formula & symmetry & functional & remark & net magnetization [Bohr magnetons per atom] \\
\hline
TaLi7O6 & R3, No. 146 & r²SCAN+rVV10 & - & 0.0 \\
K2NiC4N4 & P21/c, No. 14 & r2SCAN & - & 0.0 \\
WTeS & Cm, No. 8 & r²SCAN+rVV10 & - & 0.0 \\
W10Ga2C9 & P-6m2 & r2SCAN & - & 0.0 \\
SnGaInTa4C2 & P3m1, No. 156 & r2SCAN & - & 0.0 \\
AgIr2P2Br & I4/mmm, No. 139 & r2SCAN & - & 0.0 \\
AlBe3N3 & R3m, No. 160 & r2SCAN & - & 0.0 \\
CuRbO2 & Cmcm, No. 63 & r2SCAN & - & 0.0 \\
Be7HgTe8 & P-42m, No. 111 & r2SCAN & - & 0.0 \\
GaNaSi2O6 & Pbca, No. 61 & r2SCAN & - & 0.0 \\
Mn2Fe7Si3 & P3m1 & r2SCAN & the magnetic order is undecided & 1.1 \\
MoTi2C2O2 & P63/mmc, No. 194 & r2SCAN & - & 0.0 \\
Ba3Si4Te & I4/mcm, No. 140 & r2SCAN & - & 0.0 \\
Ca26ThC27Se9 & P3m1 & HSE06 & - & 0.0 \\
W2MoSe6 & P63/mcm & r²SCAN+rVV10 & - & 0.0 \\
PtTi8As4Te8 & R-3m & r2SCAN & - & 0.0 \\
Cu12Sr3BaO16 & Immm, No. 71 & HSE06 & the magnetic order is undecided & 0.0 \\
TiAlTeSe2Cl & P-3m1, No. 164 & r²SCAN+D4 & - & 0.0 \\
Ba8O(O2)7 & P4/nmm & r2SCAN & - & 0.0 \\
Y2Lu2C3 & Cmmm, No. 65 & r²SCAN+rVV10 & the magnetic order is undecided & 0.1 \\
Ni8O9 & P-31m, No. 162 & r²SCAN+U & the magnetic order is undecided & 0.6 \\
CaY2ThTe6 & P-31m & r²SCAN+rVV10 & - & 0.0 \\
Cd2HgSiO5 & P4/nmm, No. 129 & r2SCAN & - & 0.0 \\
Mo3Ge & P4/nmm & r2SCAN & - & 0.0 \\
Ta3CoS6 & P6322, No. 182 & r2SCAN & the magnetic order is undecided & 0.0 \\
Nb2Lu6C7 & Fm-3m, No. 225 & r2SCAN & - & 0.1 \\
Ba4NaSiS4 & I-4, No. 82 & r2SCAN & - & 0.0 \\
Na4CaScP3O12 & R3c, No. 161 & r2SCAN & - & 0.0 \\
W14Os3Ir15 & P21/m & r2SCAN & - & 0.0 \\
Th5Sn3 & P63/mcm & r2SCAN & - & 0.0 \\
Li2SrC3 & I4/mmm & r2SCAN & - & 0.0 \\
ZrPtBa3S6 & Cc, No. 9 & r2SCAN & - & 0.0 \\